We ran r2SCAN+rVV10 on the etch step (*NH)(*O)SiF2 + HF(g) → (*O)SiF3···*NH2 (HF adding across the Si-N back bond; once the site has reacted with 1 HF) on amorphous Si<sub>2</sub>N<sub>2</sub>O terminated with 1.7 NH<sub>2</sub>, 3.4 OH and 3.4 NH groups per nm² (at the Si that starts bonded to F at 1.58, F at 1.60, O at 1.62 and N at 1.68 Å, 1.18 nm² cell) (remark: its edge-sharing tetrahedra may be unusually reactive; one patch of a glass that a learned potential made; one site of one small amorphous model; the surface is metastable, as it has a lower form) and found that its d(Si–F) of the new bond in the product is 1.67 Å and its d(N–H) of the new bond in the product is 1.02 Å.
We ran r2SCAN+rVV10 on the etch step (*Si)3SiF + F(g) → (*Si)2SiF2 + *Si• (F• breaking the Si-Si back bond) on Si(111), with one H on each top Si atom (1.15 nm² cell) and found that its bond length of the newly formed Si–F bond in the product state is 1.61 Å.